Calculated properties

Crystal & Space group & Functional & Result \\
\hline
Al$_3$PAs$_2$ & Imm2 & PBE & lowest zone-centre optic mode frequency (negative when imaginary) 95.96 cm^-1; average ε$_∞$ 9.057 \\
SnSi$_5$C$_6$ & P31m & PBE & lowest zone-centre optic mode frequency (negative when imaginary) 187.6 cm^-1 \\
CoNiCu$_2$Al$_6$ & P3m1 & PET-OMat-S (machine-learned potential) & lowest zone-centre optic mode frequency (negative when imaginary) 95.45 cm^-1 \\
ordered AlP$_{0.2}$As$_{0.8}$ & Imm2 & PET-MAD-S 1.6 (machine-learned potential) & lowest zone-centre optic mode frequency (negative when imaginary) 77.83 cm^-1 \\